First-principles data

formula, symmetry, system, functional, remark, result
ZnMg3F8, "C2/m, no. 12", "Na substituting for Mg (site 2 of 2), 8.33% Na doping", DFT-PBEsol, -, lattice parameter along the a axis 9.361 Å; lattice constant b 6.170 Å; c 4.675 Å; average distance from the impurity site to the 6 nearest atoms 2.194 Å; relative variation of the volume per atom 1.460 %
Sc8Te, "P-62m, no. 189", -, DFT-r2SCAN, -, calculated VBM–CBM gap 0.00 eV
Ge3Si3N8, Imm2, "neutral N interstitial, 28-atom cell", DFT-PBEsol, doubtful, total spin moment per cell 0.500 μ_B; highest spin moment of any atom 0.113 μ_B
In3NAs2 (100) surface, "Imm2, no. 44", 8.1 Å slab, DFT-PBEsol, -, surface energy 0.56 J/m^2